First-principles data

A Cu interstitial neighboring a Lu-for-Hf substitution in monoclinic HfO₂ (charge -1, spin 1/2, about C1 symmetry, nucleus: Hf with 7 O at 2.08 to 2.30 Å and 1 Cu at 2.59 Å, 2.59 Å from the atom with the most spin) was studied in PBEsol on HSE06 geometries (remark: this charge is never the stable one), where its N↑ − N↓ in the atom's Voronoi cell equals 0.141 electrons.
Within PBEsol on HSE06 geometries, a Be-for-Si substitution in zinc blende SiC (3C polytype, charge -1, spin 1/2, about C3v symmetry, nucleus: Si with 4 C at 1.88 to 1.89 Å, 3.47 Å from the atom with the most spin, mean of 3 alike) is found to have a N↑ − N↓ in the atom's Voronoi cell of 0.000 electrons.